Computed values

Within r2SCAN+rVV10, AuInZrTe3 [Cmcm] is found to have a colour CIELAB (L*) of 75, a colour CIELAB (a*) of 1, a colour CIELAB (b*) of 0.00 and a colour CIELAB (C*) of 1.
Within r2SCAN meta-GGA, AgZn2Ga [R3m] is found to have a colour CIELAB (L*) of 91, a colour CIELAB (a*) of 0.00, a colour CIELAB (b*) of -2 and a colour CIELAB (C*) of 2.
Within r2SCAN meta-GGA, Sc4Au3Sn [R-3m] is found to have a colour CIELAB (L*) of 68, a colour CIELAB (a*) of 0.00, a colour CIELAB (b*) of -6 and a colour CIELAB (C*) of 6.
Within r2SCAN meta-GGA, NiIr4Ga5 [P4/mmm] is found to have a colour CIELAB (L*) of 73, a colour CIELAB (a*) of 3, a colour CIELAB (b*) of 3 and a colour CIELAB (C*) of 4.
Within r2SCAN meta-GGA, Ca3MgZn [Cmcm] is found to have a colour CIELAB (L*) of 81, a colour CIELAB (a*) of 14, a colour CIELAB (b*) of 13 and a colour CIELAB (C*) of 19.
Y4Al5Si2 [P2/m] was studied in r2SCAN meta-GGA, where its colour CIELAB (L*) equals 77, its colour CIELAB (a*) equals 2, its colour CIELAB (b*) equals 0.00 and its colour CIELAB (C*) equals 2.
Within r2SCAN meta-GGA, Sr2Pt4Ga3Sb [P-4m2] is found to have a colour CIELAB (L*) of 84, a colour CIELAB (a*) of -1, a colour CIELAB (b*) of 10 and a colour CIELAB (C*) of 10.
Within r2SCAN meta-GGA, Nb3Si2 [P4/mbm] is found to have a colour CIELAB (L*) of 77, a colour CIELAB (a*) of 2, a colour CIELAB (b*) of 4 and a colour CIELAB (C*) of 5.
Sr2Au3In4Ga [P-4m2] was studied in r2SCAN meta-GGA, where its colour CIELAB (L*) equals 85, its colour CIELAB (a*) equals 0.00, its colour CIELAB (b*) equals 14 and its colour CIELAB (C*) equals 14.
Within r2SCAN meta-GGA, SrYAu2 [P4/mmm] is found to have a colour CIELAB (L*) of 69, a colour CIELAB (a*) of 13, a colour CIELAB (b*) of 10 and a colour CIELAB (C*) of 16.
Li6CdPb [R-3m] was studied in r2SCAN meta-GGA, where its colour CIELAB (L*) equals 81, its colour CIELAB (a*) equals 7, its colour CIELAB (b*) equals 31 and its colour CIELAB (C*) equals 32.
Ba2PtCuAl4 [Amm2] was studied in r2SCAN meta-GGA, where its colour CIELAB (L*) equals 73, its colour CIELAB (a*) equals 4, its colour CIELAB (b*) equals 2 and its colour CIELAB (C*) equals 4.
Within r2SCAN+rVV10, Y8CuTe4Se3 [R-3m] is found to have a colour CIELAB (L*) of 56, a colour CIELAB (a*) of 11, a colour CIELAB (b*) of 2 and a colour CIELAB (C*) of 11.
Pd8InGa2 [C2/m] was studied in r2SCAN meta-GGA, where its colour CIELAB (L*) equals 81, its colour CIELAB (a*) equals 0.00, its colour CIELAB (b*) equals 4 and its colour CIELAB (C*) equals 4.
Within r2SCAN meta-GGA, Y8CoIr2 [C2/m] is found to have a colour CIELAB (L*) of 77, a colour CIELAB (a*) of -3, a colour CIELAB (b*) of 2 and a colour CIELAB (C*) of 3.
Within r2SCAN meta-GGA, Y2Ag2Ge3 [Cmcm] is found to have a colour CIELAB (L*) of 76, a colour CIELAB (a*) of 3, a colour CIELAB (b*) of -1 and a colour CIELAB (C*) of 3.
Within r2SCAN meta-GGA, Au8InGa2 [C2/m] is found to have a colour CIELAB (L*) of 88, a colour CIELAB (a*) of 0.00, a colour CIELAB (b*) of 2 and a colour CIELAB (C*) of 2.
Rh2ZnGa2 [P4/mbm] was studied in r2SCAN meta-GGA, where its colour CIELAB (L*) equals 74, its colour CIELAB (a*) equals -4, its colour CIELAB (b*) equals 4 and its colour CIELAB (C*) equals 5.
BaLaPt2 [R-3m] was studied in r2SCAN meta-GGA, where its colour CIELAB (L*) equals 66, its colour CIELAB (a*) equals 3, its colour CIELAB (b*) equals -6 and its colour CIELAB (C*) equals 7.
Sr5Ir2Zn5 [C2/m] was studied in r2SCAN meta-GGA, where its colour CIELAB (L*) equals 75, its colour CIELAB (a*) equals 1, its colour CIELAB (b*) equals 2 and its colour CIELAB (C*) equals 2.
Within r2SCAN meta-GGA, WAl14 [P4_2/mnm] is found to have a colour CIELAB (L*) of 90, a colour CIELAB (a*) of 0.00, a colour CIELAB (b*) of -1 and a colour CIELAB (C*) of 1.
ordered ScIn0.75Ga0.25 [P4/mmm] was studied in r2SCAN meta-GGA, where its colour CIELAB (L*) equals 75, its colour CIELAB (a*) equals 0.00, its colour CIELAB (b*) equals -2 and its colour CIELAB (C*) equals 3.
Cu5Au [Cm] was studied in r2SCAN meta-GGA, where its colour CIELAB (L*) equals 85, its colour CIELAB (a*) equals 0.00, its colour CIELAB (b*) equals 5 and its colour CIELAB (C*) equals 5.
Within r2SCAN meta-GGA, Ni3RhAs8 [P2/m] is found to have a colour CIELAB (L*) of 78, a colour CIELAB (a*) of 0.00, a colour CIELAB (b*) of -3 and a colour CIELAB (C*) of 3.